Computed values

Calculations on the band of the O-H stretch of hydrogen-bonded OH bonded to Ge (the lower in wavenumber of 2 such; one mode per cell) at the reacting site after the step Ge-O-H* + Hf(NMe2)4 → Ge-O-Hf(NMe2)3* + HNMe2 (earlier: GeCl4 binds at O-H and loses Cl as HCl, then H2O replaces the grafted group's Cl with OH, releasing HCl (three times)) on OH-terminated α-cristobalite SiO2(101) with 4.9 single Si-OH groups per nm² (in-plane cell area of 1.6 nm²) with r2SCAN+rVV10 (remark: such values missed their lab check in r2SCAN+rVV10; the product may have lower forms) yield a band position (harmonic approximation) of 3171 cm^-1 and a harmonic wavenumber after deuteration (H → D) of 2313 cm^-1.

Calculations on the band of the antisymmetric Si-Cl stretch of Cl bonded to Si (2 modes per cell) at the reacting site after the step O-H* + O-Si(SiCl3)Cl2* → (O)2Si(SiCl3)Cl* + HCl (earlier: Si2Cl6 binds at O-H and loses Cl as HCl; SiCl3 = trichlorosilyl) on amorphous InGaZnO4 surface carrying 6.9 × 10¹⁴ OH/cm² (in-plane cell area of 1.2 nm²) with PBEsol (remark: such values missed their lab check in r2SCAN+rVV10; one small patch, and a learned potential made the glass; another conformer than in r2SCAN+rVV10; the product may have lower forms) yield an intensity-weighted band center in the harmonic approximation of 563 cm^-1.

With PBEsol, we obtain for the band of the skeletal bend at C bonded to O, Ru and W (mixed with the skeletal bend at C bonded to O and W; skeletal bend at W bonded to four C and four Ru; the higher in wavenumber of 2 such; one mode per cell) at the reacting site after the step W(CO)5* → W(CO)4* + CO* (earlier: W(CO)6 dissociates at its bond to CO) on bare Ru(0001) (1.0 nm² cell) (remark: such values missed their lab check in r2SCAN+rVV10; the product may have lower forms) a band position (harmonic approximation) of 407 cm^-1.

With PBEsol, we obtain for the band of the bend of OH bonded to two Al (the 3rd highest in wavenumber of 3 such; 2 modes per cell) at the reacting site after the step Ru(dmbd)(CO)3 → Ru(dmbd)(CO)2* + CO (dmbd = 2,3-dimethylbutadiene) on hydroxyl-covered (0001) face of alpha-Al2O3 with 15.3 bridged OH groups/nm² (in-plane cell area of 1.4 nm²) (remark: such values missed their lab check in r2SCAN+rVV10; the product may have lower forms; less sure, as it couples to atoms that were held) an intensity-weighted band center in the harmonic approximation of 745 cm^-1.

With PBEsol at r2SCAN's lattice, we obtain for the complex formed by a substitutional Si impurity at the Hf site and a vacant O site in polar orthorhombic HfO2 in Pca2_1 (charge +2, at a 3-fold site of O, C1 symmetry, local vibrational mode: the 2nd highest of 2, mainly a stretch of O-Si) (remark: its lab check passed, but had no case like this; the structure may be metastable in r2SCAN; may lie within the host's longitudinal optical band) a harmonic wavenumber ν̃ of 798 cm^-1.

Calculations on the band of the Si-B stretch of BH3 bonded to Si (one mode per cell) at the reacting site after the step B2H6(g) → BH3* + BH3(g) (at an adatom and the nearest rest atom (bare Si and bare Si)) on clean Si(111)-2×2 with adatoms (1.5 nm² cell) with r2SCAN+rVV10 (remark: the product may have lower forms) yield a band position (harmonic approximation) of 542 cm^-1 and a harmonic wavenumber after deuteration (H → D) of 509 cm^-1.

With PBEsol, we obtain for the band of the Hf-N stretch of N bonded to two C and Hf (mixed with the torsion of CH3 bonded to N; one mode per cell) at the reacting site after the step N-H* + Hf(NMe2)4 → N-Hf(NMe2)3* + HNMe2 on amorphous Si3N4 with 4.3 NH2 and 4.3 NH per nm² (1.2 nm² cell) (remark: such values missed their lab check in r2SCAN+rVV10; one small patch, and a learned potential made the glass; the product may have lower forms; less sure, as it couples to atoms that were held) a band position (harmonic approximation) of 286 cm^-1.

With PBEsol, we obtain for the band of the bend of GeH bonded to three Ge (2 modes per cell) at the reacting site after the step GeH4(g) → GeH3* + H* (at the two atoms of one dimer (bare Ge and bare Ge)) on bare Ge(001) slab with the (2×1) reconstruction (in-plane cell area of 2.6 nm²) (remark: the product may have lower forms) an intensity-weighted band center in the harmonic approximation of 526 cm^-1.

Calculations on Al on Sc's site next to interstitial H in cubic Sc2O3 in Ia-3 (charge +1, C1 symmetry, local vibrational mode: the 2nd highest of 3, a bend or wag of H across its bond to O) with r2SCAN yield a harmonic wavenumber ν̃ of 1068 cm^-1 and a wavenumber ν̃ in the harmonic approximation for ²H on the defect's H site of 783 cm^-1.

Calculations on the complex formed by a substitutional In impurity at the Sn site and a substitutional N impurity at the O site in α-SnO (charge -1, Cs symmetry, local vibrational mode: the 2nd highest of 2, mainly a stretch of Sn-N) with r2SCAN (remark: its lab check passed, but had no case like this; may lie within the host's longitudinal optical band) yield a harmonic wavenumber ν̃ of 566 cm^-1 and a harmonic wavenumber after ¹⁴N → ¹⁵N isotopic substitution at the defect N atom of 554 cm^-1.

Calculations on the band of the bend of CH bonded to two C and Ru (the 5th highest in wavenumber of 6 such; 2 modes per cell) at the reacting site after the step RuCp2 → Ru(C5H5)* + C5H5* on Ir(111), with a quarter layer of O in fcc hollows (2×2) (in-plane cell area of 1.0 nm²) with PBEsol (remark: such values missed their lab check in r2SCAN+rVV10; the product may have lower forms) yield an intensity-weighted band center in the harmonic approximation of 875 cm^-1.

Calculations on the complex formed by a substitutional Sr impurity at the La site and the H interstitial in rhombohedral perovskite LaAlO3 (charge 0, C1 symmetry, local vibrational mode: the highest of 3, mainly a stretch of O-H) with HSE06 at r2SCAN's lattice (remark: rough, as the stretch pulls hard on its neighbours) yield a harmonic wavenumber ν̃ of 3382 cm^-1.

Calculations on the complex formed by a substitutional In impurity at the Ga site and a substitutional Li impurity at the Ga site in GaN (charge -2, Cs symmetry, local vibrational mode: the 3rd highest of 9, mostly of atoms other than the defect's Li) with HSE06 at r2SCAN's lattice (remark: may lie within the host's longitudinal optical band) yield a harmonic wavenumber ν̃ of 753 cm^-1.

Calculations on the band of the symmetric N-C stretch of CH3 bonded to N (one mode per cell) at the reacting site after the step SiMe3(NMe2) → SiMe3* + NMe2* on bare W(110) (1.1 nm² cell) with PBEsol (remark: such values missed their lab check in r2SCAN+rVV10; the product may have lower forms) yield a band position (harmonic approximation) of 914 cm^-1.

With PBEsol at r2SCAN's lattice, we obtain for Mg on Zr's site next to Si on Zr's site in monoclinic ZrO2 in P21/c (charge -2, C1 symmetry, local vibrational mode: the 3rd highest of 3, mainly a stretch of O-Si) (remark: its lab check passed, but had no case like this; the structure may be metastable in r2SCAN) a harmonic wavenumber ν̃ of 844 cm^-1.

Calculations on the complex formed by a substitutional Mg impurity at the Ga site and a substitutional S impurity at the As site in GaAs (charge 0, C3v symmetry, local vibrational mode: the highest of 2, shared by the defect's Mg and S) with HSE06 at r2SCAN's lattice yield a harmonic frequency calculated in the 64-atom host supercell with one k-point of 327 cm^-1.